Calculated properties

rev-vdW-DF2 run on fragmentation of surface-bound Mo(HI)(NH)I3 into surface-bound Mo(NH)I3 and HI on the (001) face of beta-Mo2N terminated by molybdenum and nitrogen (remark: this method puts whole depositions too far uphill; the program warned about an electronic state) finished: Δ_rE for separately adsorbed species = -0.46 eV
HSE06-D3(BJ)//r2SCAN+rVV10 with a CCSD(T) cluster correction run on a-SiO2 with a surface Si-CH3 concentration of 4.1 × 10¹⁴ cm⁻², etch step (*O)2Si(CH3)2 + HCl(g) → (*O)2SiCl(CH3) + CH4(g) (HCl replacing CH3), reacting Si: initial d(Si-O) = 1.64, 1.65 Å, d(Si-C) = 1.84, 1.85 Å, 1.84 Å bond broken, 1.45 nm² supercell (remark: not checked against measurements; may include the release of crowding strain; one patch of a glass that a learned potential made; one site of one small amorphous model) finished: relative energy of the separated products (separated reactants = 0) = -1.27 eV, reaction energy from separated reactants to adsorbed products = -1.51 eV, desorption energy E_des of the volatile product = 0.24 eV
r2SCAN+rVV10 run on pristine Cu(111), reaction [C5H7O2]* + Zr(NMe2)4 → NMe2* + [C5H7O2]Zr(NMe2)3* (Zr(NMe2)4 = tetrakis(dimethylamido)zirconium) at a full inhibitor layer of acetylacetone (enol) (bound by Hacac → C5H7O2* + ½ H2; 2.7 per nm²), less one molecule per cell,, lateral cell area: 1.48 nm² (remark: not checked against measurements; a product has no bond to the surface, and might desorb) finished: ΔE_rxn (separated reactants → adsorbed products) = -1.93 eV
r2SCAN+rVV10 run on otherwise clean Si(001)-2×1, with its top layer of Ge, reaction PH* → P* + H* (decomposition of an adsorbed fragment; the group's H moves to a surface Ge atom that is bonded to its site) bridging neighbouring atoms of two dimers in one row (Ge and Ge), 2.36 nm² cell (remark: not checked against measurements; other bonds change too; the path was followed in a higher electronic state; the surface rearranged as it relaxed) finished: ΔE_rxn = -0.10 eV
r2SCAN+rVV10//rev-vdW-DF2 run on H-transfer step from adsorbed CF3CHO to the Rh(111) surface, CF3CHO* → CF3CO* + H* (remark: not checked against measurements; the slab's lower magnetic state isn't used) finished: Δ_rE for separately adsorbed species = -0.49 eV
HSE06-D3(BJ)//r2SCAN+rVV10 run on a-Al2O3 slab with 7.2 surface OH per nm², reaction C2H3O2* + H2O → AcOH + OH* at a full inhibitor layer of acetic acid (bound by AcOH + OH* → C2H3O2* + H2O; 5.4 per nm²), lateral cell area: 1.11 nm² (remark: r2SCAN+rVV10 missed its lab check on layers' densities and losses; one patch of a glass that a learned potential made; the slab has a lower form) finished: ΔE_rxn (separated reactants → adsorbed products) = 0.46 eV, overall energy change of reaction from isolated reactants to isolated products = 1.15 eV, energy required to desorb the gaseous product = 0.68 eV
rev-vdW-DF2 run on elementary step Ru(PF2)2(PF3)* + * → Ru(PF2)2* + PF3* on Ru(0001) (remark: this method puts whole depositions too far uphill; a ligand is bound by another atom than usual) finished: Δ_rE for separately adsorbed species = 0.10 eV
ωB97M-V//r2SCAN+rVV10 run on otherwise H-covered 4H-SiC(0001) with bilayer steps, reaction CH3* + H* → CH2* + H2(g) (elimination from an adsorbed fragment; the group's H leaves with the other site's H, and its C atom bonds to that site) at an atom of a step's edge and a top atom bonded to it (C-CH3 and Si-H), 2.62 nm² cell (remark: not checked against measurements) finished: reaction energy ΔE_r to the isolated products = 2.44 eV, ΔE(ads. products), pre-desorption reaction energy = 2.39 eV, energy of desorption of the gaseous product = 0.06 eV
r2SCAN+rVV10 run on hydroxylated anatase-phase TiO2(001) at a terminal OH density of 4.7 nm⁻², etch step *Ti + *OH + HF(g) + HF(g) → *Ti-F + HF(g) + H2O(g) (HF turning OH into H2O, with a second HF as the proton's relay), lateral cell area of 1.28 nm² (remark: not checked against measurements; other bonds change too) finished: ΔE_r from isolated reactants to desorbed products = -0.39 eV, reaction energy from the separated reactants to the adsorbed products, before desorption = -1.32 eV, energy required to desorb both product molecules into the gas phase = 0.93 eV
PBE0-D3(BJ) on r2SCAN+rVV10 geometries run on BPSG (Si28B6P4O75 model, Si:B:P = 14:3:2), reaction B-O + HCl → B-Cl + H-O of one molecule with one B-O bond, one representative 1.36 Å B–O bond in a 137° B–O–Si linkage, with 3 O ligands on the attacked B and 1 B and 1 Si on the leaving O (remark: the same calculation in r2SCAN+rVV10 missed its lab check on reaction energies; the glass is a bond-switching model; the attacked bond doesn't fully break) finished: ΔE_rxn (vs. free molecule + empty glass, negative = favourable) = 0.34 eV
RPBE//rev-vdW-DF2 run on CH3* → CH2* + H* on the Si-terminated tetragonal WSi2(112) surface (remark: not checked against measurements; the surface itself rearranges) finished: Δ_rE for separately adsorbed species = 0.57 eV
rev-vdW-DF2//r2SCAN+rVV10 run on a-InGaZnO4 slab with 6.9 surface OH per nm², reaction [C4H9S]* + HfCl4 → Cl* + [C4H9S]HfCl3 at a full inhibitor layer of butanethiol (bound by BuSH + OH* → C4H9S* + H2O; 5.2 per nm²), lateral cell area: 1.16 nm² (remark: not checked against measurements; in the adsorbed product the ligand only bridges to the surface; one patch of a glass that a learned potential made; the slab has a lower form) finished: ΔE_rxn (separated reactants → adsorbed products) = -0.75 eV
optB88-vdW//rev-vdW-DF2 run on the reaction C2H5* → CH3CH* + H* on Si-terminated PtSi(011) (axes b < a < c) (remark: not checked against measurements) finished: Δ_rE for separately adsorbed species = 0.83 eV
rev-vdW-DF2 run on Al–Br bond cleavage in Al(N(CH3)2)3Br* to give Al(N(CH3)2)3* and Br* on the Al-terminated (110) surface of Al3Ti (remark: this method puts whole depositions too far uphill) finished: Δ_rE for separately adsorbed species = -0.28 eV
RPBE//rev-vdW-DF2 run on reaction Al(Me-amd)(C2H5)* → Al(Me-amd)* + C2H5* on Al-terminated θ-CuAl2(001), Me-amd: N,N'-dimethylacetamidinate (remark: this method puts whole depositions too far uphill) finished: Δ_rE for separately adsorbed species = 0.46 eV
rev-vdW-DF2//r2SCAN+rVV10 run on hydroxylated monoclinic HfO2(-111), with 2.3 terminal OH and 2.3 bridging OH per nm², reaction O-H* + O-Hf(NEt2)3* → (O)2Hf(NEt2)2* + HNEt2 (later ligand exchange; following O-H* + Hf(NEt2)4 → O-Hf(NEt2)3* + HNEt2; the grafted Hf is bonded to two O of the surface), 1.31 nm² cell (remark: not checked against measurements) finished: reaction energy ΔE_r to the isolated products = 0.96 eV, best-site reaction energy, products separated = 0.35 eV, ΔE(ads. products), pre-desorption reaction energy = 0.15 eV, energy of desorption of the gaseous product = 0.82 eV
rev-vdW-DF2//r2SCAN+rVV10 run on Al(111) with its terrace covered by 0.9 H per nm², etch step *AlH + *H → AlH2(g) (the Al is an adatom, and takes H from the terrace), lateral cell area of 1.10 nm² (remark: not checked against measurements; the initial surface has a lower form) finished: reaction energy with the adsorbed products as the final state = -0.53 eV
rev-vdW-DF2 run on loss of a C atom from CH2C* to the Al/Ir-terminated IrAl(110) surface, leaving CH2* + C* (remark: not checked against measurements) finished: Δ_rE for separately adsorbed species = 1.11 eV
r2SCAN+rVV10//rev-vdW-DF2 run on the reaction MoHO2F* → MoO2F* + H* on Mo(110) (remark: this method puts whole depositions too far uphill) finished: Δ_rE for separately adsorbed species = -0.21 eV
rev-vdW-DF2//r2SCAN+rVV10 run on bare Ir(111), reaction Me* + H* → CH4 (ligand's removal by adsorbed hydrogen; following CH4 → Me* + H*), 1.02 nm² cell (remark: not checked against measurements) finished: reaction energy ΔE_r to the isolated products = 0.10 eV, ΔE(ads. products), pre-desorption reaction energy = -0.02 eV, energy of desorption of the gaseous product = 0.13 eV
rev-vdW-DF2//r2SCAN+rVV10 run on bare GaSb(110), reaction Si (adatom) + Ga (top layer) → Si (top layer) + Ga (adatom) (an adatom's exchange into the top layer), 1.58 nm² slab cell (remark: not checked against measurements) finished: ΔE_rxn = -0.76 eV
HSE06-D3(BJ)//r2SCAN+rVV10 run on a-Si3N4 with 4.3 NH2/nm² and 4.3 NH/nm², reaction N-H* + Ru(tmm)(CO)3 → N-Ru(CO)3(tmm·H)* (Ru(tmm)(CO)3 = tricarbonyl(trimethylenemethane)ruthenium) at a full inhibitor layer of pivalic acid (bound by tBuCOOH + NH2* → C5H9O2* + NH3; 3.4 per nm²), less one molecule per cell,, lateral cell area: 1.16 nm² (remark: not checked against measurements; its edge-sharing tetrahedra may be unusually reactive; one patch of a glass that a learned potential made; the slab has a lower form) finished: ΔE_rxn (separated reactants → adsorbed products) = 1.23 eV
optB88-vdW//rev-vdW-DF2 run on dissociation step *CCN → *CN + *C on the Al-terminated (100) facet of RuAl (remark: not checked against measurements) finished: Δ_rE for separately adsorbed species = 0.73 eV
r2SCAN+rVV10 run on pristine C54-TiSi2(001), reaction aniline → C6H6N* + H* (by C-H scission), lateral cell area: 1.57 nm² (remark: not checked against measurements; the slab has a lower form) finished: ΔE_rxn (separated reactants → adsorbed products) = -1.38 eV
optB88-vdW//r2SCAN+rVV10 run on bare TiN(100) slab, reaction [C4H9S]* + HfCl4 → Cl* + [C4H9S]HfCl3 at a full inhibitor layer of butanethiol (bound by BuSH → C4H9S* + ½ H2; 5.6 per nm²), lateral cell area: 1.78 nm² (remark: not checked against measurements; other bonds change too; the reference layer relaxed to a lower form) finished: overall energy change of reaction from isolated reactants to isolated products = 1.96 eV
rev-vdW-DF2 run on reaction SiHF* → SiF* + H* on Ru/Si-terminated CsCl-type RuSi(110) (remark: not checked against measurements) finished: Δ_rE for separately adsorbed species = 0.00 eV
r2SCAN+rVV10//rev-vdW-DF2 run on CH2CH* → CH2C* + H* on the Si-terminated NiSi2(111) surface (remark: not checked against measurements) finished: Δ_rE for separately adsorbed species = 0.62 eV
rev-vdW-DF2 run on surface dissociation step AlH3Cl* + * → AlH2Cl* + H* on Al/Ni-terminated NiAl(110) (remark: this method puts whole depositions too far uphill) finished: Δ_rE for separately adsorbed species = -0.11 eV
rev-vdW-DF2 run on the reaction AlH3F* → AlH3* + F* on Al-terminated γ-TiAl(110) (remark: this method puts whole depositions too far uphill; a bond is so stretched that an adsorbate may be little more than its pieces) finished: Δ_rE for separately adsorbed species = 0.73 eV
optB88-vdW//rev-vdW-DF2 run on the reaction CH3CNCH2* → CH3CNCH* + H* on Ni-terminated δ-Ni2Si(100) (axes b < a < c) (remark: not checked against measurements) finished: Δ_rE for separately adsorbed species = 0.44 eV
optB88-vdW//r2SCAN+rVV10 run on bare W(110), reaction MoCl5 → MoCl4* + Cl* at a full inhibitor layer of (dimethylamino)trimethylsilane (bound by SiMe3(NMe2) → SiC5H14N* + ½ H2; 2.0 per nm²), 1.48 nm² cell (remark: not checked against measurements; the inhibitors move aside, over an unknown barrier) finished: ΔE_rxn (separated reactants → adsorbed products) = -5.15 eV
ωB97M-V//r2SCAN+rVV10 run on otherwise H-covered Si(001)-2×1, strained by −1.5% in its plane, reaction Cl* + H* → HCl(g) (recombinative desorption) at neighbouring atoms of two dimers in one row (Si-Cl and Si-H), 2.29 nm² cell (remark: not checked against measurements) finished: reaction energy ΔE_r to the isolated products = 3.54 eV